Computed values

GaYZn2, thin film exposing the (10-10) face, thickness: approx. 7 Å, indexing: ordered cell, substitution: Gd for outermost Y by HSE06 -> net spin moment 0.91 μB per atom
MnRuSe2 (P-4m2), sheet, 4 layers by r²SCAN+D3(BJ) (remark: doubtful) -> net spin moment 0.51 μB per atom
FeLiO6Pb2(010) surface (C2/c), 7.9 Å thick layer by PBEsol (remark: not the ground state) -> net spin moment 0.34 μB per atom
Al7Co5Pt2 (P2/m) by HSE06 -> net spin moment 0.31 μB per atom
CdCePd(10-10) surface (P-62m), 13.1 Å thick layer by PBEsol (remark: doubtful) -> net spin moment 0.28 μB per atom
LiCrSe2 (P-3m1), (11-20) surface, 10.9 Å film by MS0 -> net spin moment 0.75 μB per atom
Ti3In (Fm-3m) by PBEsol+SOC -> net spin moment 0.40 μB per atom
Al12Cr, thin film exposing the (001) face, ≈8-Å-thick layer by HSEsol -> net spin moment 0.15 μB per atom
CoRhW (Imm2) by HSE12s -> net spin moment 0.66 μB per atom
GeLaTi(100) surface (P4/nmm), 4.1 Å thick layer by PBEsol -> net spin moment 0.37 μB per atom
Fe5Ni2PdPt2(110) surface (Pmmm), 6.4 Å thick layer by HSE06 (remark: doubtful: the cells may be in different spin or electronic states, so their differences needn't come from the stated change) -> net spin moment 1.94 μB per atom
gadolinium ditelluride (P4/nmm) by PBEsol -> net spin moment 2.31 μB per atom
matlockite-type terbium oxide chloride(100) surface, 3.9 Å thick layer by r2SCAN -> net spin moment 2.00 μB per atom
CoCr9Ir2 (Immm) by rMS-RPBEl -> net spin moment 0.17 μB per atom
CoCu8 (I4/mmm) by PBEsol -> net spin moment 0.12 μB per atom
Fe6Co (I4/mmm), (001) surface, 9.8 Å film by r2SCAN -> net spin moment 2.72 μB per atom
I6Rb2Re(111) surface (Fm-3m), 19.4 Å thick layer by TASK (remark: not the ground state) -> net spin moment 0.33 μB per atom
CoAuIn (P3m1), (11-20) surface, 6.7 Å film by HSE06 -> net spin moment 0.61 μB per atom
Ni5Pt2 (I4/mmm) by PBEsol -> net spin moment 0.53 μB per atom
Al2V2O7 (C2/c), (001) surface, 9.7 Å film by r²SCAN+D3(BJ)-ATM -> net spin moment 0.18 μB per atom
PdNiF6 (R-3), (10-10) surface, 4.3 Å film by r²SCAN+rVV10 -> net spin moment 0.42 μB per atom
Co4Sb2Sc (P42/mnm) by HSEsol -> net spin moment 0.96 μB per atom
Pd2TiZn3(110) surface (P4mm), 6.7 Å thick layer by LDA -> net spin moment 0.00 μB per atom
CrMo(010) surface (Cmmm), 6.4 Å thick layer by PBEsol+SOC (remark: doubtful) -> net spin moment 0.24 μB per atom